DFT results

When the gas-phase protolysis Ru(dmpd)2 + CH3OH → Ru(CH3O)(dmpd) + Hdmpd (Hdmpd: 2,4-dimethyl-1,3-pentadiene, dmpd: 2,4-dimethylpentadienyl) is calculated with ωB97X-D3(BJ), the entropy of reaction at 298 K and 1 bar is 77.5 J/(mol K) and the ΣZPE(products) − ΣZPE(reactants) is -6.3 kJ/mol.
When the gas-phase reaction WF6 + SiCl(OSiH3)3 → WClF5 + SiF(OSiH3)3 (second reactant: a molecular model of a chloride; surface modeled: silica) is calculated with ωB97X-D3(BJ), the entropy of reaction at 298 K and 1 bar is 5.3 J/(mol K).
When the gas-phase reaction Zn(C5Me5)2 → Zn(C5Me5) + C5Me5 is calculated with PBE0-D3(BJ) (remark: not checked against measurements), the reaction entropy at 298 K and 1 bar is 179 J/(mol K).
When the metathesis reaction SnH$_{3}$(CH$_{3}$) + AlH$_{3}$ → SnH$_{4}$ + AlH$_{2}$(CH$_{3}$) in the gas phase is calculated with ωB97X-D3(BJ), the entropy of reaction at 298 K and 1 bar is 8.0 J/(mol K) and the ΣZPE(products) − ΣZPE(reactants) is -1.4 kJ/mol.
When the gas-phase reaction SiCl(CH$_{3}$)$_{2}$(OCH$_{3}$) + CH$_{3}$OH → SiCl(CH$_{3}$)(OCH$_{3}$)$_{2}$ + CH$_{4}$ is calculated with ωB97X-D3(BJ), the entropy of reaction at 298 K and 1 bar is -26.6 J/(mol K) and the ΣZPE(products) − ΣZPE(reactants) is -1.2 kJ/mol.
When the gas-phase abstraction Ir(MeCp)(chd) + F → Ir(cyclo[C(CH2)CHCHCHCH])(chd) + HF (chd: 1,3-cyclohexadiene) is calculated with ωB97X-D3(BJ), the entropy of reaction at 298 K and 1 bar is 16.4 J/(mol K) and the ΣZPE(products) − ΣZPE(reactants) is -11.7 kJ/mol.
We ran ωB97X-D3(BJ) on the metathesis reaction NbI$_{5}$ + Al(C$_{2}$H$_{5}$)$_{3}$ → Nb(C$_{2}$H$_{5}$)I$_{4}$ + Al(C$_{2}$H$_{5}$)$_{2}$I in the gas phase and found that its entropy of reaction at 298 K and 1 bar is 6.6 J/(mol K) and its ΣZPE(products) − ΣZPE(reactants) is 4.2 kJ/mol.
We ran ωB97X-D3(BJ) on the gas-phase reaction IrF$_{6}$ + CH$_{3}$CH$_{2}$OH → Ir(CH$_{3}$CH$_{2}$O)F$_{5}$ + HF and found that its entropy of reaction at 298 K and 1 bar is -4.3 J/(mol K) and its ΣZPE(products) − ΣZPE(reactants) is -8.5 kJ/mol.